DFT results

Q: What does diffusion Monte Carlo on cohesion (with LDA's fixed nodes, against r2SCAN) give for CaBe2As2 [P-3m1, no. 164]?
A: The correction by diffusion Monte Carlo to the cohesive energy is -0.25 eV per atom.

Task: estimate the diffusion Monte Carlo on cohesion (with LDA's fixed nodes, against r2SCAN+rVV10) result for tetragonal potassium bifluoride.
Answer: correction by diffusion Monte Carlo to the cohesive energy -0.05 eV per atom

Q: What does diffusion Monte Carlo on cohesion (with LDA's fixed nodes, against r2SCAN+rVV10) give for Ca2Si [Fm-3m]?
A: The correction by diffusion Monte Carlo to the cohesive energy is -0.37 eV per atom.

Task: estimate the diffusion Monte Carlo on cohesion (with LDA's fixed nodes, against r2SCAN+rVV10) result for BeZr6Br12 [R-3].
Answer: correction by diffusion Monte Carlo to the cohesive energy -0.24 eV per atom

Q: What does diffusion Monte Carlo on cohesion (with LDA's fixed nodes, against r2SCAN) give for barium selenate [Pnma, no. 62]?
A: The correction by diffusion Monte Carlo to the cohesive energy is -0.06 eV per atom.

Q: What does diffusion Monte Carlo on cohesion (with LDA's fixed nodes, against r2SCAN) give for SrMg2N2 [P-3m1, no. 164]?
A: The correction by diffusion Monte Carlo to the cohesive energy is -0.07 eV per atom.

Task: estimate the diffusion Monte Carlo on cohesion (with LDA's fixed nodes, against r2SCAN) result for MgBe2As2 [P-3m1, no. 164].
Answer: correction by diffusion Monte Carlo to the cohesive energy -0.20 eV per atom

Task: estimate the diffusion Monte Carlo on cohesion (with LDA's fixed nodes, against r2SCAN) result for Ca3ScAs3 [R3c, no. 161].
Answer: correction by diffusion Monte Carlo to the cohesive energy -0.23 eV per atom

Task: estimate the diffusion Monte Carlo on cohesion (with LDA's fixed nodes, against r2SCAN) result for Ba2SbI [Fm-3m, no. 225].
Answer: correction by diffusion Monte Carlo to the cohesive energy -0.01 eV per atom

Task: estimate the diffusion Monte Carlo on cohesion (with LDA's fixed nodes, against r2SCAN+rVV10) result for CaMg2Sb2 [P-3m1, no. 164].
Answer: correction by diffusion Monte Carlo to the cohesive energy -0.28 eV per atom